Crystal & Symmetry & Case & Method & Remark & Result \\
\hline
cubic Cu & #225 & interstitial-substitutional C-P pair (P on the Cu site), separated by 3.37 Å, 3 host atoms adjacent to both, 6 Cu around C, 108-site supercell & r²SCAN & - & off-center displacement of P 0.20 Å \\
aqueous [Ru(OH)2(H2O)4] & - & distorted octahedral, singlet & B3LYP-D4/C-PCM with no outer waters & - & O–H bond length of the H with the most positive partial charge 0.971 Å; ZPE 329.1 kJ/mol; ligancy of Ru 6 \\
α-cristobalite SiO$_2$ (101) with silanol number α$_{OH}$ = 4.9 nm⁻² (single silanols) & - & O atom (in C6H17HfN2O2; bonded to O and Hf) of the adsorbed product of the step O-Hf(NEtMe)3* + H2O2 → O-Hf(NEtMe)2(OOH)* + HNEtMe (earlier: Hf(NEtMe)4 binds at O-H and loses NEtMe as HNEtMe), θ = 0.61 nm⁻² & r2SCAN+rVV10 & the product may have lower forms & interatomic distance between bonded O atoms 1.49 Å; interatomic distance between bonded O and Hf atoms 2.05 Å; height above the topmost non-hydrogen atom of the adsorbate-free surface 2.3 Å \\
hcp-Ru STGB (11$\bar{2}$3)[1$\bar{1}$00] with O solute & - & most stable solute configuration, Γ = 1/0.83 atoms/nm² & r²SCAN & - & nearest Ru neighbor distance of the O solute 2.00 Å; net Bader charge of the O solute -1.00 e; Voronoi cell volume of the O solute 10.4 Å³ \\
gas-phase ion-pair formation e⁻ + Ge(OH)(OiPr) → Ge(OH)⁻ + OiPr⁺ (rearranged) + e⁻ & - & - & PBE0-D3(BJ)//ωB97X-D3(BJ) & not checked against measurements & reaction threshold energy from thermochemistry at 0 K 8.88 eV \\
adsorbed CF$_4$ on hydroxylated alpha-Al$_2$O$_3$(0001), 15.3 bridging OH/nm² & - & molecular adsorption, coverage 0.73 nm⁻² & HSE06-D3//r2SCAN+rVV10 & not checked against measurements & E$_{ads}$ (negative for stable adsorption) -0.20 eV \\
amorphous InGaZnO_x (In/Ga/Zn molar ratio 1/1/4) & - & O atom (neighbours Ga at 1.86 Å (which has 4 O), Zn at 2.07 Å (4 O), Zn at 2.09 Å (4 O), In at 2.19 Å (5 O); 2.15 Å from the defect) at an O vacancy (charge 0; the missing O was bonded to 1 In, 1 Ga and 1 Zn; nearest metals In at 1.9 Å, Zn at 2.0 Å, Ga at 2.0 Å, Zn at 3.2 Å and Zn at 3.3 Å) & LAK with a full core hole on r2SCAN geometries & such values missed their lab check; a learned potential made the glass; it may ionize in a larger cell & O K-edge absorption onset shift relative to the same atom without the defect -0.24 eV; O K-edge XAS spectral centroid relative to that of the same atom in the absence of the defect 0.02 eV \\
the gas-phase reaction MoO2Br2 + SiF(OSiH3)3 → MoO2BrF + SiBr(OSiH3)3 & - & second reactant: a molecular model of a fluoride; surface modeled: silica & r2SCAN-D4//ωB97X-D3(BJ) & not checked against measurements & activation enthalpy at 298 K relative to the separated reactants on the singlet surface 107.9 kJ/mol \\
the aqueous cleavage of the Sn-O bond of Sn(CH3)(OH)2-OSn(OH)2CH3 (a cluster model of a tin-oxo resist) by HF2⁻ with NH4⁺ & - & 3 further explicit waters, etchant at 1 mol/L, its parts already together, a path on which the metal first binds the new group & LC-ωPBE-D3(BJ)/SMD//B3LYP-D4 & this method missed its lab check; the change with temperature is unreliable; the metal has fewer neighbors than in many solids, so may react far more easily than its film; the metal may hold too few waters; ωB97M-V's barriers on metals are below measured ones; forms with a further bridge, which can be much lower, were left out & log10 of the pseudo-first-order Eyring rate constant per bond in s⁻¹ at 80 °C and 1 mol/L preassociated etchant 6.7 \\
pseudomorphic W on Pd(110) & - & 1 monolayer & r2SCAN+rVV10 & the slab's magnetism may be an artefact & Φ 4.40 eV; shortest bond from the contact layer to a substrate Pd atom 2.53 Å; mean Bader charge per first-layer atom 0.66 e; abs(m$_s$) per atom in the topmost layer, Hirshfeld partitioning 0.01 μB; surface-layer d-band centre with respect to the Fermi level -0.38 eV \\
amorphous InGaZnO_x (In/Ga/Zn molar ratio 2/3/1) & - & O atom (bonded to 2 Ga at 1.77 to 1.78 Å), no defects, quench #1 & r²SCAN & such values missed their lab check; a learned potential made the glass & ¹⁷O NMR quadrupolar coupling parameter C_Q -5.10 MHz; η$_Q$ 0.89 \\
Ga-Zn-O in the amorphous phase (Ga:Zn at. ratio 1:1) & - & O atom (bonded to 2 Ga and 1 Zn at 1.85 to 1.95 Å) (the higher in coupling of 2 such), no defects, quench #1 & r²SCAN & such values missed their lab check; a learned potential made the glass & ¹⁷O NMR quadrupolar coupling parameter C_Q 4.02 MHz; η$_Q$ 0.52 \\
reaction Rh(acac)(cod)(g) → Rh(s) + 29/4 C(s) + CO2(g) + 19/4 CH4(g) & - & acac: acetylacetonate, cod: 1,5-cyclooctadiene & RPBE//rev-vdW-DF2 & this method missed its lab check, putting depositions too far uphill & electronic energy of reaction -4.36 eV; Gibbs reaction energy at 200 °C, all gases at 1 bar each -7.81 eV; Gibbs reaction energy at 300 °C, all gases at 1 bar each -8.45 eV; Gibbs reaction energy at 400 °C, all gases at 1 bar each -9.07 eV \\
gaseous RhH2Cl & - & name: chlorodihydridorhodium & ωB97M-V//ωB97X-D3(BJ) & not checked against measurements; a species has a lower, rearranged form & first vertical ionization energy 9.56 eV; vertical first electron affinity 1.27 eV; electron affinity E(optimized neutral) − E(optimized anion) 2.44 eV \\
isolated system of one neutral sodium atom and one neutral hafnium atom & - & b = 0 trajectory on the lowest electronic state found, as a function of relative translational energy & scalar-relativistic MP2 & not checked against measurements & closest-approach distance at 300 eV 0.732 Å; closest-approach distance at 1000 eV 0.521 Å; closest-approach distance at 3000 eV 0.3584 Å \\
HF-assisted reaction of H2O with Si(SiH$_3$)$_3$-H (Si cluster model) that breaks the Si–H bond in aqueous solution & - & explicit solvation by 3 further H2O, 1 mol dm⁻³ etchant, direct mechanism involving no adduct, as an alternative to the lowest route found & r2SCAN-D4/SMD//B3LYP-D4 & this method missed its lab check & largest free energy barrier at 25 °C measured from the reactants or any preceding minimum 137.3 kJ/mol \\